Computed values

Compound, System, Method, Remark, Result
"aqueous reaction MoO2(OH)-NHMoO2OH + F⁻ (Mo–N cleavage, cluster model of an oxidized Mo nitride surface)", "3 extra explicit H2O, [etchant] = 1 M, incoming ligand coordinates to the metal first", r2SCAN-D4/SMD//B3LYP-D4, "this method missed its lab check; includes the metal's uptake of water; the metal may hold too few waters; forms with a further bridge, which can be much lower, were left out", "Gibbs energy of the reactant complex relative to the separated reactants (25 °C) -31.7 kJ/mol; Gibbs energy of the first transition state relative to the separated reactants (Mo-F forms and H transfer, 25 °C) -34.1 kJ/mol; Gibbs energy of the intermediate relative to the separated reactants (with the bond whole and a new group other than water on the metal, 25 °C) -64.2 kJ/mol; Gibbs energy of the second transition state relative to the separated reactants (Mo-N breaks, 25 °C) -48.2 kJ/mol; Gibbs energy of the product complex relative to the separated reactants (25 °C) -107.3 kJ/mol"
Si–Si scission by aqueous N(CH3)4⁺/OH⁻ in Si(SiH3)3-SiH3 (Si cluster model), "with 3 extra water molecules treated explicitly, 1 mol L⁻¹ preassembled etchant, via an associative pathway", ωB97M-V/C-PCM//B3LYP-D4, this method missed its lab check, "Gibbs energy of the reactant complex relative to the separated reactants (25 °C) 40.6 kJ/mol; Gibbs energy of the first transition state relative to the separated reactants (Si-O forms, 25 °C) 41.6 kJ/mol; Gibbs energy of the first intermediate relative to the separated reactants (adduct, 25 °C) 32.7 kJ/mol; Gibbs energy of the second transition state relative to the separated reactants (Si-Si breaks, 25 °C) 54.9 kJ/mol; Gibbs energy of the second intermediate relative to the separated reactants (with the bond broken and a new group on the center, 25 °C) 40.1 kJ/mol; Gibbs energy of the third transition state relative to the separated reactants (H transfer, 25 °C) 43.5 kJ/mol"
"Si–Ge bond scission in aqueous SiH(GeH3)2-GeH3, a molecular model of SiGe, by H2O with the aid of NH3", "3 additional explicit water molecules, 1 M etchant, direct pathway without adduct formation", ωB97M-V/C-PCM//B3LYP-D4, this method missed its lab check, "Gibbs energy of the reactant complex relative to the separated reactants (25 °C) 45.6 kJ/mol; Gibbs energy of the first transition state relative to the separated reactants (Si-O forms, Si-Ge breaks and H transfer, 25 °C) 86.1 kJ/mol; Gibbs energy of the intermediate relative to the separated reactants (with the bond broken and a new group on the center, 25 °C) 68.9 kJ/mol; Gibbs energy of the second transition state relative to the separated reactants (H transfer, 25 °C) 69.6 kJ/mol; Gibbs energy of the product complex relative to the separated reactants (25 °C) -7.7 kJ/mol"
the aqueous cleavage of the Ga-P bond of Ga(OH)2(H2O)-PH2 (a cluster model of GaP) by HF, "3 further explicit waters, etchant at 1 mol/L, direct path with no adduct", ωB97M-V/C-PCM//B3LYP-D4, this method missed its lab check; includes the metal's uptake of water; the metal may hold too few waters, "Gibbs energy of the reactant complex relative to the separated reactants (25 °C) -18.3 kJ/mol; Gibbs energy of the first transition state relative to the separated reactants (H transfer, 25 °C) 41.4 kJ/mol; Gibbs energy of the intermediate relative to the separated reactants (with the bond whole and no new group other than water on the metal, 25 °C) 0.6 kJ/mol; Gibbs energy of the second transition state relative to the separated reactants (Ga-F forms, Ga-P breaks and H transfer, 25 °C) 29.0 kJ/mol; Gibbs energy of the product complex relative to the separated reactants (25 °C) -36.7 kJ/mol"
Si–O bond cleavage in Si(OH)3-OSi(OH)2F (a cluster model of SiO2) by F⁻ in aqueous solution, "extra explicit waters: 3, etchant: 1 M, mechanism: associative", ωB97M-V/SMD//B3LYP-D4, this method missed its lab check, "Gibbs energy of the reactant complex relative to the separated reactants (25 °C) -5.6 kJ/mol; Gibbs energy of the first transition state relative to the separated reactants (Si-F forms, 25 °C) 30.1 kJ/mol; Gibbs energy of the intermediate relative to the separated reactants (adduct, 25 °C) 6.0 kJ/mol; Gibbs energy of the second transition state relative to the separated reactants (Si-O breaks, 25 °C) 40.7 kJ/mol; Gibbs energy of the product complex relative to the separated reactants (25 °C) 21.3 kJ/mol"
the aqueous cleavage of the Si-Si bond of Si(SiH3)2(OH)-SiH3 (a cluster model of silicon) by OH⁻, "4 further explicit waters, etchant at 1 mol/L, associative path", r2SCAN-D4/SMD//B3LYP-D4, this method missed its lab check, "Gibbs energy of the reactant complex relative to the separated reactants (25 °C) -21.0 kJ/mol; Gibbs energy of the first transition state relative to the separated reactants (Si-O forms and H transfer, 25 °C) 23.7 kJ/mol; Gibbs energy of the first intermediate relative to the separated reactants (adduct, 25 °C) 10.3 kJ/mol; Gibbs energy of the second transition state relative to the separated reactants (Si-Si breaks, 25 °C) 35.5 kJ/mol; Gibbs energy of the second intermediate relative to the separated reactants (with the bond broken and a new group on the center, 25 °C) 4.4 kJ/mol; Gibbs energy of the third transition state relative to the separated reactants (H transfer, 25 °C) -2.2 kJ/mol"
Hf–N bond cleavage in HfF3-NHHf(OH)3 (a cluster model of an oxidized hafnium nitride surface) by OH⁻ in aqueous solution, "1 M etchant, +3 explicit H2O, hydrolytic cleavage", LC-ωPBE-D3(BJ)/SMD//B3LYP-D4, "this method missed its lab check; includes the metal's uptake of water; the metal may hold too few waters; forms with a further bridge, which can be much lower, were left out", "Gibbs energy of the reactant complex relative to the separated reactants (25 °C) -257.2 kJ/mol; Gibbs energy of the transition state relative to the separated reactants (Hf-N breaks, 25 °C) -166.5 kJ/mol; Gibbs energy of the product complex relative to the separated reactants (25 °C) -266.7 kJ/mol"
"HF2⁻ attack cleaving the Si–O bond of Si(CH3)2–O in the cyclic cluster Si(CH3)2O(SiH2O)2 modelling a low-k organosilicate, in aqueous solution", "extra explicit waters: 3, etchant: 1 M, mechanism: associative", PBE0-D3(BJ)/SMD//B3LYP-D4, this method missed its lab check, "Gibbs energy of the reactant complex relative to the separated reactants (25 °C) 29.7 kJ/mol; Gibbs energy of the first transition state relative to the separated reactants (Si-F forms, 25 °C) 95.2 kJ/mol; Gibbs energy of the intermediate relative to the separated reactants (adduct, 25 °C) 72.1 kJ/mol; Gibbs energy of the second transition state relative to the separated reactants (Si-O breaks and H transfer, 25 °C) 72.8 kJ/mol; Gibbs energy of the product complex relative to the separated reactants (25 °C) 16.1 kJ/mol"
the aqueous cleavage of the Hf-O bond of Hf(OH)3-OZr(OH)3 (a cluster model of doped or mixed HfO2) by acid hydrolysis with H3O⁺, "3 further explicit waters, etchant at 1 mol/L, hydrolysis", LC-ωPBE-D3(BJ)/SMD//B3LYP-D4, "this method missed its lab check; includes the metal's uptake of water; the metal may hold too few waters; forms with a further bridge, which can be much lower, were left out", "Gibbs energy of the reactant complex relative to the separated reactants (25 °C) -123.9 kJ/mol; Gibbs energy of the transition state relative to the separated reactants (Hf-O breaks, 25 °C) -58.4 kJ/mol"
the aqueous cleavage of the Al-N bond of AlF2(H2O)-NHAl(OH)2(H2O) (a cluster model of AlN) by OH⁻, "3 further explicit waters, etchant at 1 mol/L, hydrolysis", PBE0-D3(BJ)/SMD//B3LYP-D4, "this method missed its lab check; includes the metal's uptake of water; the metal may hold too few waters; forms with a further bridge, which can be much lower, were left out", "Gibbs energy of the reactant complex relative to the separated reactants (25 °C) -48.6 kJ/mol; Gibbs energy of the transition state relative to the separated reactants (Al-N breaks, 25 °C) -11.3 kJ/mol; Gibbs energy of the product complex relative to the separated reactants (25 °C) -90.6 kJ/mol"
"Mo-O bond breaking by H2O2(aq), without O-O scission, in MoO3 modeled as a MoO2(OH)-OMoO2OH cluster", "3 extra explicit H2O, [etchant] = 1 M, incoming ligand coordinates to the metal first", r2SCAN-D4/SMD//B3LYP-D4, "this method missed its lab check; includes the metal's uptake of water; the metal may hold too few waters; forms with a further bridge, which can be much lower, were left out", "Gibbs energy of the reactant complex relative to the separated reactants (25 °C) -10.8 kJ/mol; Gibbs energy of the first transition state relative to the separated reactants (Mo-O forms, 25 °C) 3.0 kJ/mol; Gibbs energy of the first intermediate relative to the separated reactants (with the bond whole and a new group other than water on the metal, 25 °C) -10.3 kJ/mol; Gibbs energy of the second intermediate relative to the separated reactants (with the bond whole and a new group other than water on the metal, 25 °C) -44.6 kJ/mol; Gibbs energy of the third transition state relative to the separated reactants (H transfer, 25 °C) -5.2 kJ/mol"
"attack of acetic acid on the Si-N bond of the silicon nitride model cluster Si(NHSiH3)2F-NHSiH3 in aqueous solution, cleaving that bond", "extra explicit waters: 3, etchant: 1 M, mechanism: associative", ωB97M-V/SMD//B3LYP-D4, this method missed its lab check, "Gibbs energy of the reactant complex relative to the separated reactants (25 °C) 26.7 kJ/mol; Gibbs energy of the first transition state relative to the separated reactants (Si-O forms, 25 °C) 54.3 kJ/mol; Gibbs energy of the intermediate relative to the separated reactants (adduct, 25 °C) 25.1 kJ/mol; Gibbs energy of the second transition state relative to the separated reactants (Si-N breaks, 25 °C) 39.9 kJ/mol; Gibbs energy of the product complex relative to the separated reactants (25 °C) -7.3 kJ/mol"
aqueous Nb–N bond cleavage by H2O in NbO(OH)2-NHNbO(OH)2 (oxidized Nb nitride surface cluster), "neat H₂O, hydrolytic route, 3 added explicit H₂O", r2SCAN-D4/SMD//B3LYP-D4, "this method missed its lab check; includes the metal's uptake of water; the metal may hold too few waters; forms with a further bridge, which can be much lower, were left out", "Gibbs energy of the reactant complex relative to the separated reactants (25 °C) -80.8 kJ/mol; Gibbs energy of the transition state relative to the separated reactants (Nb-N breaks, 25 °C) -52.2 kJ/mol; Gibbs energy of the product complex relative to the separated reactants (25 °C) -131.4 kJ/mol"
"aqueous Si(SiH3)3-H + HF2⁻ reaction (Si-H cleavage, Si cluster model)", "extra explicit waters: 6, etchant: 1 M, mechanism: associative", LC-ωPBE-D3(BJ)/SMD//B3LYP-D4, this method missed its lab check, "Gibbs energy of the reactant complex relative to the separated reactants (25 °C) 28.4 kJ/mol; Gibbs energy of the first transition state relative to the separated reactants (Si-F forms, 25 °C) 84.7 kJ/mol; Gibbs energy of the intermediate relative to the separated reactants (adduct, 25 °C) 70.8 kJ/mol; Gibbs energy of the second transition state relative to the separated reactants (Si-H breaks and 2 H transfers, 25 °C) 100.9 kJ/mol; Gibbs energy of the product complex relative to the separated reactants (25 °C) -20.3 kJ/mol"
the aqueous cleavage of the Si-Si bond of SiH2(OH)-SiH3 (a cluster model of silicon) by acid hydrolysis with H3O⁺, "3 further explicit waters, etchant at 1 mol/L, direct path with no adduct", ωB97M-V/SMD//B3LYP-D4, "this method missed its lab check; probably too high, as the hydronium must stay beside the bond", "Gibbs energy of the reactant complex relative to the separated reactants (25 °C) 32.1 kJ/mol; Gibbs energy of the transition state relative to the separated reactants (Si-O forms, Si-Si breaks and 3 H transfers, 25 °C) 151.2 kJ/mol; Gibbs energy of the product complex relative to the separated reactants (25 °C) -67.2 kJ/mol"
"reaction Al(OH)2(H2O)-OAl(OH)2(H2O) + CH3COOH (aq, Al-O cleavage, Al2O3 cluster model)", "3 extra explicit H2O, [etchant] = 1 M, incoming ligand coordinates to the metal first", ωB97M-V/SMD//B3LYP-D4, "this method missed its lab check; includes the metal's uptake of water; the metal may hold too few waters; forms with a further bridge, which can be much lower, were left out", "Gibbs energy of the reactant complex relative to the separated reactants (25 °C) -25.4 kJ/mol; Gibbs energy of the first transition state relative to the separated reactants (Al-O forms, 25 °C) -6.2 kJ/mol; Gibbs energy of the intermediate relative to the separated reactants (with the bond whole and a new group other than water on the metal, 25 °C) -45.6 kJ/mol; Gibbs energy of the second transition state relative to the separated reactants (Al-O breaks, 25 °C) 9.4 kJ/mol; Gibbs energy of the product complex relative to the separated reactants (25 °C) -26.4 kJ/mol"